Calculated properties

Within r2SCAN, In substituting for Cd in Na6CdGe2 in C2/m (1 in 4) is found to have a lattice constant a of 10.05 Å, a lattice constant b of 5.201 Å, a lattice constant c of 9.141 Å, a mean distance from the doped site to its 2 nearest neighbours of 2.579 Å and a change in volume per atom of 0.142 %.

Within r2SCAN, SrCaY4S8 in R3m is found to have a lattice constant a of 8.123 Å and a lattice constant c of 20.32 Å.

Within r2SCAN, Se replacing As (site 6 of 7) in Al3As7Ga5P in P1 (1 in every 14 substituted) is found to have a lattice constant a of 4.014 Å, a lattice constant b of 8.933 Å, a lattice constant c of 10.60 Å, a mean distance from the doped site to its 4 nearest neighbours of 2.557 Å and a change in volume per atom of 0.933 %.

Within PBEsol, CCrNTi in P-1 is found to have a lattice constant a of 2.938 Å, a lattice constant b of 5.016 Å and a lattice constant c of 5.160 Å.

MgCoNi2C in P4/mmm was studied in PBEsol, where its lattice constant a equals 3.791 Å and its lattice constant c equals 3.682 Å.

AsGaIn2P2 in I-4m2 was studied in r2SCAN, where its lattice constant a equals 4.103 Å and its lattice constant c equals 17.59 Å.

O replacing C in Al2CMo3 in P4132 (1 in every 4 substituted) was studied in r2SCAN, where its lattice constant a equals 6.854 Å, its mean distance from the doped site to its 6 nearest neighbours equals 2.192 Å and its change in volume per atom equals 0.069 %.

W replacing Ta in Ba2CoO6Ta in Fm-3m (1 in every 4 substituted) was studied in PBEsol, where its lattice constant a equals 8.026 Å, its mean distance from the doped site to its 6 nearest neighbours equals 1.927 Å and its change in volume per atom equals 5.141 %.

IrTa7 in Pm-3 was studied in r2SCAN, where its lattice constant a equals 5.206 Å.

S replacing As (site 2 of 2) in As2SeSiY4 in I-4m2 (1 in every 8 substituted) was studied in r2SCAN, where its lattice constant a equals 5.806 Å, its lattice constant c equals 11.60 Å, its mean distance from the doped site to its 6 nearest neighbours equals 2.889 Å and its change in volume per atom equals -0.825 %.

Within r2SCAN, CuGa2Ni3Zr2 in P3m1 is found to have a lattice constant a of 4.097 Å and a lattice constant c of 8.023 Å.

Si substituting for O in delafossite YCuO2 in R-3m (1 in 14) was studied in HSE06, where its lattice constant a equals 3.537 Å, its lattice constant c equals 17.55 Å, its mean distance from the doped site to its nearest neighbour equals 2.061 Å and its change in volume per atom equals 3.413 %.

AgCu4Ti3 in Pmm2 was studied in r2SCAN, where its lattice constant a equals 2.644 Å, its lattice constant b equals 8.988 Å and its lattice constant c equals 4.746 Å.

P replacing Se (site 2 of 4) in Hf2S2Se4Sn in P3m1 (1 in every 16 substituted) was studied in r²SCAN+D3(BJ), where its lattice constant a equals 3.726 Å, its lattice constant c equals 18.18 Å, its mean distance from the doped site to its 3 nearest neighbours equals 2.539 Å and its change in volume per atom equals -1.143 %.

Within r2SCAN, Y substituting for Sr (site 2 of 2) in RaSr3S4 in Cmmm (16.7% Y) is found to have a lattice constant a of 8.673 Å, a lattice constant b of 12.24 Å, a lattice constant c of 4.315 Å, a mean distance from the doped site to its 6 nearest neighbours of 2.911 Å and a change in volume per atom of -3.894 %.

Si replacing P (next to 1 B) in BGaPSb in Cm (1 in every 6 substituted) was studied in r2SCAN, where its lattice constant a equals 19.63 Å, its lattice constant b equals 3.724 Å, its lattice constant c equals 6.646 Å, its mean distance from the doped site to its nearest neighbour equals 1.995 Å and its change in volume per atom equals 0.356 %.

N replacing C (site 3 of 3) in C5Hf4Nb in R-3m (1 in every 20 substituted) was studied in r2SCAN, where its lattice constant a equals 3.254 Å, its lattice constant c equals 39.87 Å, its mean distance from the doped site to its 6 nearest neighbours equals 2.305 Å and its change in volume per atom equals -0.243 %.

Zr replacing Rh in RhSn2 in I4/mcm (1 in every 8 substituted) was studied in r2SCAN, where its lattice constant a equals 6.544 Å, its lattice constant c equals 5.710 Å, its mean distance from the doped site to its 10 nearest neighbours equals 2.926 Å and its change in volume per atom equals 3.433 %.

Within r2SCAN, CaHSbZn in R-3m is found to have a lattice constant a of 4.357 Å and a lattice constant c of 30.58 Å.

Within r2SCAN, Zn replacing In (site 2 of 4) in Ga3In4N8Sc in Cm (1 in every 8 substituted) is found to have a lattice constant a of 12.34 Å, a lattice constant b of 3.366 Å, a lattice constant c of 11.80 Å, a mean distance from the doped site to its 4 nearest neighbours of 2.031 Å and a change in volume per atom of -1.711 %.

Within r2SCAN, Mg2Rh in I4/mcm is found to have a lattice constant a of 6.147 Å and a lattice constant c of 5.839 Å.

Within r2SCAN, CuHfZn in P-6m2 is found to have a lattice constant a of 4.253 Å and a lattice constant c of 3.008 Å.

CdLi2S4Si in I-4 was studied in HSE06, where its lattice constant a equals 5.617 Å, its lattice constant c equals 10.58 Å, its density equals 2.812 g/cm³, its mean distance to the nearest neighbour equals 2.264 Å and its shortest distance between two atoms equals 2.132 Å. When CdLi2S4Si (orthorhombic, Pmn21) is measured, the density is 2.88 g/cm³ (X-ray density).

Within PBEsol, Eu substituting for La in monoclinic LaTaO4 in P21/c (1 in 4) is found to have a lattice constant a of 7.616 Å, a lattice constant b of 5.484 Å, a lattice constant c of 7.745 Å, a mean distance from the doped site to its 8 nearest neighbours of 2.464 Å and a change in volume per atom of -1.309 %.

La substituting for Y in Mg6YTi in P4/mmm (1 in 4) was studied in PBEsol, where its lattice constant a equals 6.465 Å, its lattice constant c equals 4.360 Å, its mean distance from the doped site to its 12 nearest neighbours equals 3.278 Å and its change in volume per atom equals 1.295 %.

Within r2SCAN, Sb replacing Sn (next to 6 Te) in PbSSn4Te4 in I4/mmm (12.5% Sb-doped) (remark: doubtful: the k-mesh, or the interpolation on it, may be too coarse) is found to have a lattice constant a of 4.449 Å, a lattice constant c of 31.85 Å, a mean distance from the doped site to its 6 nearest neighbours of 3.150 Å and a change in volume per atom of 0.899 %.

Within r2SCAN, O replacing N (site 1 of 2) in InN3Ti4 in P63/mmc (16.7% O-doped) is found to have a lattice constant a of 3.027 Å, a lattice constant c of 23.94 Å, a mean distance from the doped site to its 6 nearest neighbours of 2.211 Å and a change in volume per atom of 0.516 %.

Within r2SCAN, F replacing O (4-fold site) in B6Co4O13 in I-43m (1 in every 26 substituted) (remark: not the ground state) is found to have a lattice constant a of 7.507 Å, a mean distance from the doped site to its 4 nearest neighbours of 2.109 Å and a change in volume per atom of 1.659 %.

S replacing O (6-fold site) in Li7O6Ta in R3 (1 in every 24 substituted) was studied in HSE06, where its lattice constant a equals 5.546 Å, its lattice constant c equals 14.70 Å, its mean distance from the doped site to its 6 nearest neighbours equals 2.295 Å and its change in volume per atom equals 3.470 %.

Within HSE06, Se replacing O in beta-BeO (1 in every 16 substituted) is found to have a lattice constant a of 4.710 Å, a lattice constant c of 2.746 Å, a mean distance from the doped site to its 4 nearest neighbours of 2.025 Å and a change in volume per atom of 7.601 %.

SnGe3 in Pmm2 was studied in r2SCAN, where its lattice constant a equals 4.153 Å, its lattice constant b equals 6.854 Å, its lattice constant c equals 7.236 Å, its density equals 5.427 g/cm³, its mean distance to the nearest neighbour equals 2.508 Å and its shortest distance between two atoms other than H equals 2.457 Å.

Within r2SCAN, O5PPdSr in C2/c is found to have a lattice constant a of 6.445 Å, a lattice constant b of 10.49 Å and a lattice constant c of 6.734 Å.